Simulation summary

The O atom (of those within 4 Å) whose 1s level changes most at an O vacancy (charge +2) in InGaZnO4 (amorphous, quench rate = 3 K/ps) was studied in LAK with a full core hole on r2SCAN geometries (remark: such values missed their lab check; a learned potential made the glass; some sites aren't minima in HSE06; some sites include a lasting rearrangement of the glass), where its onset of the O K-edge absorption (where the cross-section reaches 0.25 Mb, with 1 eV broadening, calibrated to ZnO's measured peak, mean over 16 sites) equals 531.74 eV, its onset of the O K-edge absorption (where the cross-section reaches 0.25 Mb, with 1 eV broadening, calibrated to ZnO's measured peak, lowest of 16 sites) equals 530.70 eV, its onset of the O K-edge absorption (where the cross-section reaches 0.25 Mb, with 1 eV broadening, calibrated to ZnO's measured peak, highest of 16 sites) equals 532.42 eV, its scatter (1σ) of the onset of the O K-edge absorption (over 16 sites) equals 0.57 eV, its centroid of the O K-edge absorption (over 528 to 548 eV, with 1 eV broadening, calibrated to ZnO's measured peak, mean over 16 sites) equals 538.41 eV and its centroid of the O K-edge absorption (over 528 to 548 eV, with 1 eV broadening, calibrated to ZnO's measured peak, lowest of 16 sites) equals 537.76 eV.

An O atom (of a hydroxyl; neighbours Zn at 2.01 Å (which has 4 O), Zn at 2.08 Å (5 O), In at 2.36 Å (6 O); H at 0.970 Å; 0.97 Å from the defect) at interstitial H (charge +1; as a hydroxyl; nearest metals Zn at 2.4 Å, Zn at 2.6 Å, Zn at 2.9 Å, In at 2.9 Å and In at 3.4 Å) in amorphous In-Ga-Zn-O (In:Ga:Zn = 1:1:2) (broadened by 1 eV, energy scale aligned to the experimental peak of ZnO) was studied in LAK with a full core hole on r2SCAN geometries (remark: such values missed their lab check; a learned potential made the glass), where its onset of the O K-edge absorption (where the cross-section reaches 0.25 Mb) equals 532.78 eV, its centroid of the O K-edge absorption (over 528 to 548 eV) equals 539.21 eV, its peak energy of the O K-edge absorption (1st of 3 peaks) equals 535.7 eV, its peak energy of the O K-edge absorption (2nd of 3 peaks) equals 542.4 eV and its peak energy of the O K-edge absorption (3rd of 3 peaks) equals 546.2 eV.

Within r2SCAN with a full core hole, an O atom (neighbours Ga at 1.89 Å (which has 4 O), In at 2.14 Å (6 O), In at 2.18 Å (5 O), In at 2.47 Å (6 O)) in amorphous In-Ga-Zn oxide (In:Ga:Zn = 1:2:1) (defect-free, quenched sample 4, 1 eV broadening, energy scale calibrated to ZnO's measured peak) (remark: such values missed their lab check; a learned potential made the glass) is found to have an onset of the O K-edge absorption (where the cross-section reaches 0.25 Mb) of 531.99 eV, a centroid of the O K-edge absorption (over 528 to 548 eV) of 538.23 eV, a peak energy of the O K-edge absorption (1st of 2 peaks) of 533.5 eV and a peak energy of the O K-edge absorption (2nd of 2 peaks) of 538.1 eV.

Within r2SCAN with a full core hole, an O atom (neighbours In at 2.07 Å (which has 5 O), Zn at 2.12 Å (4 O), In at 2.21 Å (6 O), In at 2.55 Å (5 O); 2.93 Å from the defect) at an O vacancy (charge +2; the missing O was bonded to 3 In; nearest metals In at 1.9 Å, In at 2.1 Å, In at 2.6 Å, Zn at 2.9 Å and Zn at 3.3 Å) in amorphous In-Zn oxide (In:Zn = 1:1) (1 eV broadening, energy scale calibrated to ZnO's measured peak) (remark: such values missed their lab check; a learned potential made the glass) is found to have an onset of the O K-edge absorption (where the cross-section reaches 0.25 Mb) of 530.99 eV, a centroid of the O K-edge absorption (over 528 to 548 eV) of 537.86 eV, a peak energy of the O K-edge absorption (1st of 2 peaks) of 533.9 eV and a peak energy of the O K-edge absorption (2nd of 2 peaks) of 536.6 eV.

Within r2SCAN with half a core hole, an O atom (of a hydroxyl; neighbours In at 2.11 Å (which has 5 O), In at 2.15 Å (5 O); H at 0.990 Å; 0.99 Å from the defect) at interstitial H (charge +1; as a hydroxyl; nearest metals In at 2.6 Å, In at 2.6 Å, In at 2.7 Å, In at 3.2 Å and In at 3.5 Å) in amorphous In-Ga-Zn-O (In:Ga:Zn = 4:1:1) (broadened by 1 eV, energy scale aligned to the experimental peak of ZnO) (remark: such values missed their lab check; a learned potential made the glass; the structure isn't a minimum in HSE06) is found to have an onset of the O K-edge absorption (where the cross-section reaches 0.25 Mb) of 532.66 eV, a centroid of the O K-edge absorption (over 528 to 548 eV) of 540.00 eV, a peak energy of the O K-edge absorption (1st of 3 peaks) of 536.8 eV, a peak energy of the O K-edge absorption (2nd of 3 peaks) of 540.4 eV and a peak energy of the O K-edge absorption (3rd of 3 peaks) of 545.0 eV.

An O atom (neighbours In at 2.14 Å (which has 6 O), In at 2.20 Å (5 O), In at 2.23 Å (5 O), In at 2.31 Å (5 O)) in amorphous In-Ga oxide (In:Ga = 3:1) (defect-free, quenched sample 3, 1 eV broadening, energy scale calibrated to ZnO's measured peak) was studied in r2SCAN with half a core hole (remark: such values missed their lab check; a learned potential made the glass), where its onset of the O K-edge absorption (where the cross-section reaches 0.25 Mb) equals 531.20 eV, its centroid of the O K-edge absorption (over 528 to 548 eV) equals 538.13 eV, its peak energy of the O K-edge absorption (1st of 3 peaks) equals 533.0 eV, its peak energy of the O K-edge absorption (2nd of 3 peaks) equals 538.5 eV and its peak energy of the O K-edge absorption (3rd of 3 peaks) equals 541.0 eV.

Within r2SCAN with half a core hole, an O atom (neighbours Ga at 1.81 Å (which has 4 O), Ga at 1.83 Å (4 O), In at 2.19 Å (6 O); 1.63 Å from the defect) at an O vacancy (charge +2; the missing O was bonded to 1 In and 3 Ga; nearest metals In at 2.0 Å, Ga at 2.3 Å, Ga at 2.5 Å, Ga at 2.6 Å and Ga at 2.9 Å) in a-InGaO (In:Ga = 1:1) (broadened by 1 eV, energy scale aligned to the experimental peak of ZnO) (remark: such values missed their lab check; a learned potential made the glass) is found to have an onset of the O K-edge absorption (where the cross-section reaches 0.25 Mb) of 532.18 eV, a centroid of the O K-edge absorption (over 528 to 548 eV) of 539.51 eV, a peak energy of the O K-edge absorption (1st of 6 peaks) of 534.1 eV, a peak energy of the O K-edge absorption (2nd of 6 peaks) of 536.9 eV, a peak energy of the O K-edge absorption (3rd of 6 peaks) of 541.2 eV and a peak energy of the O K-edge absorption (4th of 6 peaks) of 543.7 eV.

An O atom (neighbours Zn at 2.05 Å (which has 4 O), Zn at 2.05 Å (4 O), Zn at 2.13 Å (3 O), In at 2.16 Å (5 O); 1.91 Å from the defect) at an O vacancy (charge 0; the missing O was bonded to 1 In and 3 Zn; nearest metals Zn at 1.4 Å, Zn at 1.8 Å, In at 2.0 Å, Zn at 2.5 Å and Zn at 3.1 Å) in a-InZnO (In:Zn = 1:3) (broadened by 1 eV, energy scale aligned to the experimental peak of ZnO) was studied in LAK with a full core hole on r2SCAN geometries (remark: such values missed their lab check; a learned potential made the glass; the structure isn't a minimum in HSE06), where its onset of the O K-edge absorption (where the cross-section reaches 0.25 Mb) equals 530.97 eV, its centroid of the O K-edge absorption (over 528 to 548 eV) equals 538.19 eV, its peak energy of the O K-edge absorption (1st of 2 peaks) equals 535.0 eV and its peak energy of the O K-edge absorption (2nd of 2 peaks) equals 546.2 eV.

Within r2SCAN with a full core hole, an O atom (neighbours Zn at 1.97 Å (which has 4 O), Zn at 2.00 Å (4 O), Zn at 2.07 Å (4 O), In at 2.09 Å (5 O)) in amorphous In-Ga-Zn-O (In:Ga:Zn = 1:3:2) (pristine structure from quench run 4, 1 eV line broadening, absolute energy scale set by the measured peak of ZnO) (remark: such values missed their lab check; a learned potential made the glass) is found to have an onset of the O K-edge absorption (where the cross-section reaches 0.25 Mb) of 531.70 eV, a centroid of the O K-edge absorption (over 528 to 548 eV) of 538.53 eV, a peak energy of the O K-edge absorption (1st of 3 peaks) of 534.4 eV, a peak energy of the O K-edge absorption (2nd of 3 peaks) of 537.7 eV and a peak energy of the O K-edge absorption (3rd of 3 peaks) of 546.4 eV.

An O atom (neighbours Zn at 2.00 Å (which has 4 O), In at 2.15 Å (5 O), In at 2.19 Å (5 O), In at 2.20 Å (6 O)) in amorphous In-Ga-Zn oxide (In:Ga:Zn = 3:1:2) (defect-free, quenched sample 2, 1 eV broadening, energy scale calibrated to ZnO's measured peak) was studied in r2SCAN with a full core hole (remark: such values missed their lab check; a learned potential made the glass), where its onset of the O K-edge absorption (where the cross-section reaches 0.25 Mb) equals 531.93 eV, its centroid of the O K-edge absorption (over 528 to 548 eV) equals 538.29 eV, its peak energy of the O K-edge absorption (1st of 2 peaks) equals 534.0 eV and its peak energy of the O K-edge absorption (2nd of 2 peaks) equals 538.0 eV.

An O atom (neighbours Zn at 1.97 Å (which has 4 O), Zn at 1.99 Å (4 O), Zn at 2.01 Å (4 O), Zn at 2.03 Å (4 O)) in amorphous In-Ga-Zn-O (In:Ga:Zn = 1:1:4) (pristine structure from quench run 3, 1 eV line broadening, absolute energy scale set by the measured peak of ZnO) was studied in r2SCAN with a full core hole (remark: such values missed their lab check; a learned potential made the glass), where its onset of the O K-edge absorption (where the cross-section reaches 0.25 Mb) equals 531.98 eV, its centroid of the O K-edge absorption (over 528 to 548 eV) equals 538.55 eV, its peak energy of the O K-edge absorption (1st of 2 peaks) equals 537.1 eV and its peak energy of the O K-edge absorption (2nd of 2 peaks) equals 545.4 eV.

Within r2SCAN with half a core hole, an O atom (neighbours Zn at 1.86 Å (which has 3 O), In at 2.19 Å (5 O), In at 2.28 Å (5 O), In at 2.47 Å (6 O); 3.86 Å from the defect) at an O vacancy (charge 0; the missing O was bonded to 3 In and 1 Ga; nearest metals In at 1.5 Å, In at 1.9 Å, Ga at 2.4 Å, In at 2.8 Å and Zn at 3.2 Å) in amorphous In-Ga-Zn-O (In:Ga:Zn = 2:1:1) (broadened by 1 eV, energy scale aligned to the experimental peak of ZnO) (remark: such values missed their lab check; a learned potential made the glass; includes a lasting rearrangement of the glass) is found to have an onset of the O K-edge absorption (where the cross-section reaches 0.25 Mb) of 531.37 eV, a centroid of the O K-edge absorption (over 528 to 548 eV) of 538.15 eV, a peak energy of the O K-edge absorption (1st of 2 peaks) of 533.7 eV and a peak energy of the O K-edge absorption (2nd of 2 peaks) of 536.3 eV.

Within r2SCAN with a full core hole, an O atom (neighbours Ga at 1.85 Å (which has 4 O), In at 2.06 Å (4 O), In at 2.14 Å (5 O); 2.52 Å from the defect) at an O vacancy (charge 0; the missing O was bonded to 4 In; nearest metals In at 1.8 Å, In at 2.2 Å, In at 2.3 Å, In at 2.5 Å and In at 3.7 Å) in amorphous In-Ga-Zn-O (In:Ga:Zn = 5:1:3) (broadened by 1 eV, energy scale aligned to the experimental peak of ZnO) (remark: such values missed their lab check; a learned potential made the glass) is found to have an onset of the O K-edge absorption (where the cross-section reaches 0.25 Mb) of 531.35 eV, a centroid of the O K-edge absorption (over 528 to 548 eV) of 538.43 eV, a peak energy of the O K-edge absorption (1st of 3 peaks) of 534.0 eV, a peak energy of the O K-edge absorption (2nd of 3 peaks) of 538.2 eV and a peak energy of the O K-edge absorption (3rd of 3 peaks) of 544.4 eV.

Within LAK with a full core hole on r2SCAN geometries, an O atom (neighbours Ga at 1.76 Å (which has 4 O), Ga at 1.84 Å (4 O), Ga at 2.31 Å (5 O); 2.77 Å from the defect) at an O vacancy (charge +2; the missing O was bonded to 3 Ga; nearest metals Ga at 2.1 Å, Ga at 2.4 Å, Ga at 3.0 Å, Ga at 3.2 Å and Ga at 3.5 Å) in amorphous Ga2O3 (broadened by 1 eV, energy scale aligned to the experimental peak of ZnO) (remark: such values missed their lab check; a learned potential made the glass; the structure isn't a minimum in HSE06; includes a lasting rearrangement of the glass) is found to have an onset of the O K-edge absorption (where the cross-section reaches 0.25 Mb) of 532.08 eV, a centroid of the O K-edge absorption (over 528 to 548 eV) of 538.92 eV, a peak energy of the O K-edge absorption (1st of 3 peaks) of 533.5 eV, a peak energy of the O K-edge absorption (2nd of 3 peaks) of 538.0 eV and a peak energy of the O K-edge absorption (3rd of 3 peaks) of 539.7 eV.

An O atom (neighbours In at 2.12 Å (which has 5 O), In at 2.16 Å (6 O), In at 2.21 Å (6 O), In at 2.25 Å (7 O)) in amorphous In-Ga-Zn oxide (In:Ga:Zn = 2:1:2) (defect-free, quenched sample 1, 1 eV broadening, energy scale calibrated to ZnO's measured peak) was studied in r2SCAN with a full core hole (remark: such values missed their lab check; a learned potential made the glass), where its onset of the O K-edge absorption (where the cross-section reaches 0.25 Mb) equals 531.78 eV, its centroid of the O K-edge absorption (over 528 to 548 eV) equals 538.56 eV, its peak energy of the O K-edge absorption (1st of 3 peaks) equals 533.6 eV, its peak energy of the O K-edge absorption (2nd of 3 peaks) equals 539.2 eV and its peak energy of the O K-edge absorption (3rd of 3 peaks) equals 547.2 eV.

An O atom (neighbours Ga at 1.87 Å (which has 4 O), Zn at 1.94 Å (4 O), In at 2.12 Å (5 O)) in amorphous In-Ga-Zn oxide (In:Ga:Zn = 1:3:6) (defect-free, quenched sample 1, 1 eV broadening, energy scale calibrated to ZnO's measured peak) was studied in r2SCAN with half a core hole (remark: such values missed their lab check; a learned potential made the glass), where its onset of the O K-edge absorption (where the cross-section reaches 0.25 Mb) equals 531.32 eV, its centroid of the O K-edge absorption (over 528 to 548 eV) equals 538.98 eV, its peak energy of the O K-edge absorption (1st of 3 peaks) equals 535.5 eV, its peak energy of the O K-edge absorption (2nd of 3 peaks) equals 538.8 eV and its peak energy of the O K-edge absorption (3rd of 3 peaks) equals 541.8 eV.

Within r2SCAN with half a core hole, the mean spectrum of 8 random O atoms in amorphous In-Ga-Zn-O (In:Ga:Zn = 2:2:1) (pristine structure from quench run 1, 1 eV line broadening, absolute energy scale set by the measured peak of ZnO) (remark: such values missed their lab check; a learned potential made the glass) is found to have an onset of the O K-edge absorption (where the cross-section reaches 0.25 Mb) of 531.91 eV, a centroid of the O K-edge absorption (over 528 to 548 eV) of 538.63 eV, a peak energy of the O K-edge absorption (1st of 2 peaks) of 534.1 eV and a peak energy of the O K-edge absorption (2nd of 2 peaks) of 537.5 eV.

An O atom (neighbours Zn at 1.96 Å (which has 4 O), Ga at 1.99 Å (3 O), Zn at 2.00 Å (4 O), Zn at 2.09 Å (4 O); 3.05 Å from the defect) at an O vacancy (charge 0; the missing O was bonded to 1 In, 1 Ga and 1 Zn; nearest metals Ga at 1.5 Å, Zn at 1.7 Å, In at 2.4 Å, Zn at 3.2 Å and In at 3.7 Å) in amorphous In-Ga-Zn-O (In:Ga:Zn = 5:1:6) (broadened by 1 eV, energy scale aligned to the experimental peak of ZnO) was studied in r2SCAN with half a core hole (remark: such values missed their lab check; a learned potential made the glass), where its onset of the O K-edge absorption (where the cross-section reaches 0.25 Mb) equals 531.95 eV, its centroid of the O K-edge absorption (over 528 to 548 eV) equals 538.63 eV, its peak energy of the O K-edge absorption (1st of 2 peaks) equals 536.4 eV and its peak energy of the O K-edge absorption (2nd of 2 peaks) equals 545.8 eV.

Within r2SCAN with a full core hole, an O atom (neighbours In at 2.09 Å (which has 5 O), In at 2.15 Å (5 O), In at 2.31 Å (5 O), In at 2.51 Å (5 O); 2.47 Å from the defect) at an O vacancy (charge +2; the missing O was bonded to 4 In; nearest metals In at 2.2 Å, In at 2.5 Å, In at 2.6 Å, In at 2.6 Å and In at 3.7 Å) in amorphous In-Ga-Zn-O (In:Ga:Zn = 10:1:1) (broadened by 1 eV, energy scale aligned to the experimental peak of ZnO) (remark: such values missed their lab check; a learned potential made the glass) is found to have an onset of the O K-edge absorption (where the cross-section reaches 0.25 Mb) of 531.24 eV, a centroid of the O K-edge absorption (over 528 to 548 eV) of 538.07 eV, a peak energy of the O K-edge absorption (1st of 4 peaks) of 533.1 eV, a peak energy of the O K-edge absorption (2nd of 4 peaks) of 535.6 eV, a peak energy of the O K-edge absorption (3rd of 4 peaks) of 537.3 eV and a peak energy of the O K-edge absorption (4th of 4 peaks) of 545.5 eV.

An O atom (neighbours Ga at 1.88 Å (which has 4 O), In at 2.17 Å (6 O), In at 2.24 Å (6 O), In at 2.38 Å (5 O)) in amorphous In-Ga-Zn-O (In:Ga:Zn = 3:1:1) (pristine structure from quench run 1, 1 eV line broadening, absolute energy scale set by the measured peak of ZnO) was studied in LAK with a full core hole on r2SCAN geometries (remark: such values missed their lab check; a learned potential made the glass), where its onset of the O K-edge absorption (where the cross-section reaches 0.25 Mb) equals 532.19 eV, its centroid of the O K-edge absorption (over 528 to 548 eV) equals 538.14 eV, its peak energy of the O K-edge absorption (1st of 3 peaks) equals 533.7 eV, its peak energy of the O K-edge absorption (2nd of 3 peaks) equals 536.5 eV and its peak energy of the O K-edge absorption (3rd of 3 peaks) equals 539.8 eV.

An O atom (neighbours In at 2.10 Å (which has 5 O), In at 2.20 Å (6 O), In at 2.24 Å (6 O), In at 2.27 Å (5 O)) in amorphous In2O3 (defect-free, quenched sample 2, 1 eV broadening, energy scale calibrated to ZnO's measured peak) was studied in LAK with a full core hole on r2SCAN geometries (remark: such values missed their lab check; a learned potential made the glass), where its onset of the O K-edge absorption (where the cross-section reaches 0.25 Mb) equals 531.76 eV, its centroid of the O K-edge absorption (over 528 to 548 eV) equals 537.76 eV, its peak energy of the O K-edge absorption (1st of 2 peaks) equals 533.6 eV and its peak energy of the O K-edge absorption (2nd of 2 peaks) equals 539.0 eV.

An O atom (neighbours In at 2.04 Å (which has 5 O), In at 2.08 Å (5 O), In at 2.15 Å (6 O)) in amorphous In-Ga-Zn-O (In:Ga:Zn = 4:2:3) (defect-free, quenched sample 3, rearranged to a lower-energy structure, broadened by 1 eV, energy axis aligned to the experimental ZnO peak) was studied in r2SCAN with half a core hole (remark: such values missed their lab check; a learned potential made the glass), where its onset of the O K-edge absorption (where the cross-section reaches 0.25 Mb) equals 531.14 eV, its centroid of the O K-edge absorption (over 528 to 548 eV) equals 538.19 eV, its peak energy of the O K-edge absorption (1st of 2 peaks) equals 533.4 eV and its peak energy of the O K-edge absorption (2nd of 2 peaks) equals 539.0 eV.